DFT results

When Ti(C₇H₁₃BN)Cl₃ as a crystalline solid (molecular crystal, space group P21, 2 formula units per primitive cell) is calculated with r2SCAN-D4//rev-vdW-DF2 (remark: the same calculation in rev-vdW-DF2 missed its lab check on differences between like compounds; melting and decomposition are ignored; this method overstates metal-organics' vapor pressures, on average over tenfold), the log10 of the vapor pressure in Pa (25 °C) is 1.1, the log10 of the vapor pressure in Pa (50 °C) is 2.3, the log10 of the vapor pressure in Pa (100 °C) is 4.1, the log10 of the vapor pressure in Pa (150 °C) is 5.5 and the sublimation temperature at a vapor pressure of 1 Torr is 320 K. We ran rev-vdW-DF2 on solid Ga(dmap)2Cl (molecular crystal, space group P-1, 2 formula units per primitive cell) (remark: this method missed its lab check on differences between like compounds; melting and decomposition are ignored; this method overstates metal-organics' vapor pressures, on average over tenfold; this functional's sublimation energies depend on the pseudopotentials) and found that its log10 of the vapor pressure in Pa (25 °C) is -2.8, its log10 of the vapor pressure in Pa (75 °C) is 0.0, its log10 of the vapor pressure in Pa (125 °C) is 2.0, its log10 of the vapor pressure in Pa (175 °C) is 3.6 and its sublimation temperature at a vapor pressure of 1 Torr is 401 K. When solid Ti(C4H9Se)2(C5H5)2 (C4H9Se has SMILES CC(C)(C)[Se-]) (molecular crystal, space group C2/c, 2 formula units per primitive cell, an ordered model of a disordered crystal) is calculated with PBE0-D4//rev-vdW-DF2 (remark: the same calculation in rev-vdW-DF2 missed its lab check on differences between like compounds; melting and decomposition are ignored; this method overstates metal-organics' vapor pressures, on average over tenfold), the log10 of the vapor pressure in Pa (25 °C) is -3.3, the log10 of the vapor pressure in Pa (200 °C) is 3.5, the log10 of the vapor pressure in Pa (250 °C) is 4.6, the log10 of the vapor pressure in Pa (300 °C) is 5.5 and the sublimation temperature at a vapor pressure of 1 Torr is 421 K. We ran r2SCAN-D4//rev-vdW-DF2 on solid Ga(hfac)3 (molecular crystal, space group P21/c, 4 formula units per primitive cell, hypothetical packing copied from the Cr analogue) (remark: the same calculation in rev-vdW-DF2 missed its lab check on differences between like compounds; melting and decomposition are ignored; this method overstates metal-organics' vapor pressures, on average over tenfold; a very soft mode may overstate the entropy and pressure) and found that its log10 of the vapor pressure in Pa (0 °C) is -1.7, its log10 of the vapor pressure in Pa (25 °C) is 0.3, its log10 of the vapor pressure in Pa (50 °C) is 1.9, its log10 of the vapor pressure in Pa (100 °C) is 4.6 and its sublimation temperature at a vapor pressure of 1 Torr is 326 K. When BiCl₃ as a crystalline solid (molecular crystal, space group Pnma) is calculated with rev-vdW-DF2 (remark: this method missed its lab check on differences between like compounds; melting and decomposition are ignored; the crystal's bond lengths may be wrong, to judge by measurements; the molecule's bonding changes as it leaves the crystal; this functional's sublimation energies depend on the pseudopotentials), the log10 of the vapor pressure in Pa (25 °C) is -6.1, the log10 of the vapor pressure in Pa (175 °C) is 0.8, the log10 of the vapor pressure in Pa (225 °C) is 2.2, the log10 of the vapor pressure in Pa (275 °C) is 3.3 and the sublimation temperature at a vapor pressure of 1 Torr is 495 K. We ran r2SCAN-D4//rev-vdW-DF2 on solid Ga(C3H9Sb)Cl3 (C3H9Sb has SMILES [CH3][Sb]([CH3])[CH3]) (molecular crystal, space group Pnma, 4 formula units per primitive cell) (remark: the same calculation in rev-vdW-DF2 missed its lab check on differences between like compounds; melting and decomposition are ignored; this method overstates metal-organics' vapor pressures, on average over tenfold; a very soft mode may overstate the entropy and pressure) and found that its log10 of the vapor pressure in Pa (25 °C) is -3.1, its log10 of the vapor pressure in Pa (100 °C) is 0.9, its log10 of the vapor pressure in Pa (150 °C) is 2.8, its log10 of the vapor pressure in Pa (200 °C) is 4.2 and its sublimation temperature at a vapor pressure of 1 Torr is 404 K. When solid Zr(C6H10NO2)2(OtBu)2 (C6H10NO2 has SMILES CC([O-])=CC(=O)N(C)C) (molecular crystal, space group C2/c, 2 formula units per primitive cell, hypothetical packing copied from the Ti analogue) is calculated with r2SCAN+rVV10//rev-vdW-DF2 (remark: the same calculation in rev-vdW-DF2 missed its lab check on differences between like compounds; melting and decomposition are ignored), the log10 of the vapor pressure in Pa (25 °C) is -5.9, the log10 of the vapor pressure in Pa (75 °C) is -1.9, the log10 of the vapor pressure in Pa (125 °C) is 1.0, the log10 of the vapor pressure in Pa (175 °C) is 3.3 and the sublimation temperature at a vapor pressure of 1 Torr is 420 K. When solid Fe(C4H6)(CO)3 (C4H6 has SMILES C=CC=C) (molecular crystal, space group P212121) is calculated with PBE0-D4//rev-vdW-DF2 (remark: the same calculation in rev-vdW-DF2 missed its lab check on differences between like compounds; melting and decomposition are ignored; this method overstates metal-organics' vapor pressures, on average over tenfold), the log10 of the vapor pressure in Pa (-50 °C) is 1.2, the log10 of the vapor pressure in Pa (0 °C) is 3.7, the log10 of the vapor pressure in Pa (25 °C) is 4.7, the log10 of the vapor pressure in Pa (50 °C) is 5.5 and the sublimation temperature at a vapor pressure of 1 Torr is 239 K. When solid La2(C4H14NSi2)6 (C4H14NSi2 has SMILES C[SiH](C)[N-][SiH](C)C) (molecular crystal, space group P-1, 2 formula units per primitive cell) is calculated with r2SCAN+rVV10//rev-vdW-DF2 (remark: the same calculation in rev-vdW-DF2 missed its lab check on differences between like compounds; melting and decomposition are ignored), the log10 of the vapor pressure in Pa (25 °C) is -7.2, the log10 of the vapor pressure in Pa (125 °C) is 0.3, the log10 of the vapor pressure in Pa (175 °C) is 2.7, the log10 of the vapor pressure in Pa (225 °C) is 4.7 and the sublimation temperature at a vapor pressure of 1 Torr is 434 K. We ran r2SCAN-D4//rev-vdW-DF2 on solid Sn(PMe3)2Cl4 (molecular crystal, space group P21/c, 2 formula units per primitive cell) (remark: the same calculation in rev-vdW-DF2 missed its lab check on differences between like compounds; melting and decomposition are ignored; this method overstates metal-organics' vapor pressures, on average over tenfold; a very soft mode may overstate the entropy and pressure) and found that its log10 of the vapor pressure in Pa (25 °C) is -6.6, its log10 of the vapor pressure in Pa (200 °C) is 2.2, its log10 of the vapor pressure in Pa (250 °C) is 3.7, its log10 of the vapor pressure in Pa (300 °C) is 4.8 and its sublimation temperature at a vapor pressure of 1 Torr is 469 K. When solid Ga2(C7H13N2)2(Me)4 (C7H13N2 has SMILES CC(C)[N-]C1=NCCC1) (molecular crystal, space group P21/c, 2 formula units per primitive cell, hypothetical packing copied from the Al analogue) is calculated with r2SCAN-D4//rev-vdW-DF2 (remark: the same calculation in rev-vdW-DF2 missed its lab check on differences between like compounds; melting and decomposition are ignored; this method overstates metal-organics' vapor pressures, on average over tenfold), the log10 of the vapor pressure in Pa (25 °C) is -0.7, the log10 of the vapor pressure in Pa (75 °C) is 2.1, the log10 of the vapor pressure in Pa (125 °C) is 4.1 and the sublimation temperature at a vapor pressure of 1 Torr is 349 K. When solid Ga(dmae)2Cl (molecular crystal, space group Pna21, 4 formula units per primitive cell, an ordered model of a disordered crystal) is calculated with r2SCAN+rVV10//rev-vdW-DF2 (remark: the same calculation in rev-vdW-DF2 missed its lab check on differences between like compounds; melting and decomposition are ignored), the log10 of the vapor pressure in Pa (25 °C) is -3.1, the log10 of the vapor pressure in Pa (75 °C) is -0.4, the log10 of the vapor pressure in Pa (125 °C) is 1.6, the log10 of the vapor pressure in Pa (175 °C) is 3.2 and the sublimation temperature at a vapor pressure of 1 Torr is 413 K. When solid In(C7H14NOS)3 (C7H14NOS has SMILES CC(C)N(C(=O)[S-])C(C)C) (molecular crystal, space group P-1, 2 formula units per primitive cell) is calculated with rev-vdW-DF2 (remark: this method missed its lab check on differences between like compounds; melting and decomposition are ignored; this method overstates metal-organics' vapor pressures, on average over tenfold; a very soft mode may overstate the entropy and pressure; this functional's sublimation energies depend on the pseudopotentials), the log10 of the vapor pressure in Pa (25 °C) is -11.9, the log10 of the vapor pressure in Pa (200 °C) is 0.4, the log10 of the vapor pressure in Pa (250 °C) is 2.4, the log10 of the vapor pressure in Pa (300 °C) is 4.0 and the sublimation temperature at a vapor pressure of 1 Torr is 516 K. When Os₃(CO)₁₂ as a crystalline solid (molecular crystal, space group P21/c, 4 formula units per primitive cell) is calculated with r2SCAN+rVV10//rev-vdW-DF2 (remark: the same calculation in rev-vdW-DF2 missed its lab check on differences between like compounds; melting and decomposition are ignored), the log10 of the vapor pressure in Pa (25 °C) is -5.3, the log10 of the vapor pressure in Pa (75 °C) is -1.8, the log10 of the vapor pressure in Pa (125 °C) is 0.7 and the sublimation temperature at a vapor pressure of 1 Torr is 432 K. When solid Ga2(tmeda)(Me)6 (molecular crystal, space group P21/c, 2 formula units per primitive cell) is calculated with r2SCAN-D4//rev-vdW-DF2 (remark: the same calculation in rev-vdW-DF2 missed its lab check on differences between like compounds; melting and decomposition are ignored; this method overstates metal-organics' vapor pressures, on average over tenfold; a very soft mode may overstate the entropy and pressure), the log10 of the vapor pressure in Pa (25 °C) is -0.9, the log10 of the vapor pressure in Pa (50 °C) is 0.6, the log10 of the vapor pressure in Pa (100 °C) is 2.9, the log10 of the vapor pressure in Pa (150 °C) is 4.7 and the sublimation temperature at a vapor pressure of 1 Torr is 354 K. We ran PBE0-D4//rev-vdW-DF2 on Mo₂(O₂CCF₃)₄ as a crystalline solid (molecular crystal, space group P-1, 1 formula unit per primitive cell) (remark: the same calculation in rev-vdW-DF2 missed its lab check on differences between like compounds; melting and decomposition are ignored; this method overstates metal-organics' vapor pressures, on average over tenfold; a very soft mode may overstate the entropy and pressure) and found that its log10 of the vapor pressure in Pa (25 °C) is -1.5, its log10 of the vapor pressure in Pa (50 °C) is 0.1, its log10 of the vapor pressure in Pa (100 °C) is 2.7, its log10 of the vapor pressure in Pa (150 °C) is 4.6 and its sublimation temperature at a vapor pressure of 1 Torr is 361 K.